At the r2SCAN level, a Zn-for-Ir substitution (ZnIr) in IrO<sub>2</sub> (P4<sub>2</sub>/mnm, No. 136) shows a net Bader charge of zinc of 1.45 e, a Zn site moment, m(Zn) of 0 μB, an Ω<sub>rel</sub> of -0.1 Å³ and a shortest Zn-O interatomic distance of 2.01 Å.

According to r2SCAN, (0001) cleavage through a layer of substitutional Zn on Ru sites in Ru (P6<sub>3</sub>/mmc, No. 194) (3.95 Zn atoms/nm² (1 per 4 primitive surface cells), charge-neutral supercell, cleaved between atomic layers 2.13 Å apart, Zn on the relaxed cleavage surface) (remark: r2SCAN probably overstates the clean faces' magnetism) has a net Bader charge of zinc of 0.26 e, a shortest Zn-Ru interatomic distance of 2.716 Å and a Zn height above the topmost host atom of 0.25 Å.

According to r2SCAN on r2SCAN+rVV10 geometries, a surface Zn atom (bonded to O and 2 F, and to Cl of the adsorbate; 1.3 Å below the adsorbate-free surface's top heavy atom) beside reacted SiCl4 (split into Cl3Si (on O) and Cl (on Zn)) on wurtzite ZnO(10-10) fluorinated to 11.9 F/nm² (adsorbate coverage of 0.75 per nm²) (remark: the surface is metastable, as it has a lower form; other products may be lower) has a Bader charge on Zn in the ground state of 1.35 e and a Bader charge of Zn with the core hole (hole charge included) of 1.94 e.